elementary step Al(C2H5)F* → Al(C2H5)* + F* at the Al/Rh-terminated (110) surface of RhAl by rev-vdW-DF2 → Al-F distance in the transition state (breaking bond) 2.62 Å, magnitude of the transition state's imaginary frequency (rigid slab) 120 cm-1, net Bader charge on the adsorbate in the transition state 0.18 e, zero-point correction to the forward barrier -0.02 eV
surface decomposition of AlCl2F* to AlCl2* + F* on the Al termination of Al3Ta(110) by rev-vdW-DF2 → Al-F distance in the transition state (breaking bond) 2.55 Å, magnitude of the transition state's imaginary frequency (rigid slab) 108 cm-1, net Bader charge on the adsorbate in the transition state -1.30 e, zero-point correction to the forward barrier -0.03 eV
the reaction Al(C2H5)F2* → Al(C2H5)F* + F* on Al/Co-terminated CoAl(110) by rev-vdW-DF2 → Al-F distance in the transition state (breaking bond) 2.67 Å, magnitude of the transition state's imaginary frequency (rigid slab) 118 cm-1, net Bader charge on the adsorbate in the transition state -0.45 e, zero-point correction to the forward barrier -0.02 eV
elementary step AlH3F* → AlH3* + F* at the Al/Ir-terminated (110) surface of IrAl by rev-vdW-DF2 → Al-F distance in the transition state (breaking bond) 3.27 Å, magnitude of the transition state's imaginary frequency (rigid slab) 20 cm-1, net Bader charge on the adsorbate in the transition state 0.03 e, zero-point correction to the forward barrier -0.04 eV
the reaction Al(C2H5)F2* → Al(C2H5)F* + F* on Al-terminated RuAl(100) by rev-vdW-DF2 → Al-F distance in the transition state (breaking bond) 3.35 Å, magnitude of the transition state's imaginary frequency (rigid slab) 79 cm-1, net Bader charge on the adsorbate in the transition state -0.64 e, zero-point correction to the forward barrier -0.02 eV
elementary step AlFI* → AlI* + F* at the Al/Ni-terminated (110) surface of NiAl by rev-vdW-DF2 → Al-F distance in the transition state (breaking bond) 2.73 Å, magnitude of the transition state's imaginary frequency (rigid slab) 79 cm-1, net Bader charge on the adsorbate in the transition state -0.14 e, zero-point correction to the forward barrier -0.02 eV